Computed values

According to r2SCAN+rVV10, BiGa (P2$_1$/m) has a g(E$_F$) of 0.42 per eV per atom.

According to DFT (r2SCAN), Al$_2$Ni$_7$Sc$_3$ (R-3m) has a g(E$_F$) of 0.73 per eV per atom.

At the DFT (r2SCAN) level, AlZn$_3$Ta$_2$ (P6$_3$/mmc) shows a g(E$_F$) of 0.40 per eV per atom.

According to DFT (r2SCAN), Ce2Fe17H3 (R-3m) has a g(E$_F$) of 0.66 per eV per atom.

At the DFT (r2SCAN) level, Mg$_{14}$CaSb (Amm2) shows a g(E$_F$) of 0.38 per eV per atom.

At the DFT (r2SCAN) level, UPtCsO$_6$ (Imma) shows a g(E$_F$) of 0.37 per eV per atom.

At the DFT (r2SCAN) level, LaRhPdP2 (P4/nmm) shows a g(E$_F$) of 0.36 per eV per atom.

According to DFT (r2SCAN), Al$_5$Ni$_3$Sc$_2$ (Cmc2$_1$) has a g(E$_F$) of 0.45 per eV per atom.

According to DFT (r2SCAN), Ca2Cu5Ga4 (Fmmm) has a g(E$_F$) of 0.37 per eV per atom.

According to DFT (r2SCAN), Au$_6$AgMg$_3$ (P2$_1$/m) has a g(E$_F$) of 0.26 per eV per atom.

According to DFT (r2SCAN), Al$_3$In$_2$PdY$_3$ (P-62m) has a g(E$_F$) of 0.28 per eV per atom.

According to DFT (r2SCAN), CaAgIn6 (Cmmm) has a g(E$_F$) of 0.37 per eV per atom.

According to r2SCAN+rVV10, IrSr$_2$Si (R3m) has a g(E$_F$) of 0.81 per eV per atom.

According to r2SCAN+rVV10, BiNiSe (P3m1) has a g(E$_F$) of 0.42 per eV per atom.

At the DFT (r2SCAN) level, InRh$_2$Ca$_2$ (Immm) shows a g(E$_F$) of 0.34 per eV per atom.

According to DFT (r2SCAN), CoVTi$_2$ (P4/mmm) has a g(E$_F$) of 0.85 per eV per atom.